First-principles data

Sc6ReO12 (R-3) by r²SCAN => Sc RMS displacement per axis at 0 K 0.042 angstrom, Re RMS displacement per axis at 0 K 0.026 angstrom, O RMS displacement per axis at 0 K 0.055 angstrom
Ca4SnS5 (I4) by r²SCAN => Ca RMS displacement per axis at 0 K 0.052 angstrom, Sn RMS displacement per axis at 0 K 0.043 angstrom, S RMS displacement per axis at 0 K 0.054 angstrom
monoclinic CaZn(TeO3)2 (No. 15) by r²SCAN+rVV10 => Ca RMS displacement per axis at 0 K 0.052 angstrom, Zn RMS displacement per axis at 0 K 0.048 angstrom, Te RMS displacement per axis at 0 K 0.038 angstrom, O RMS displacement per axis at 0 K 0.068 angstrom
tetragonal Na2SrP4O12 (No. 125) by r²SCAN => Na RMS displacement per axis at 0 K 0.073 angstrom, Sr RMS displacement per axis at 0 K 0.040 angstrom, P RMS displacement per axis at 0 K 0.042 angstrom, O RMS displacement per axis at 0 K 0.059 angstrom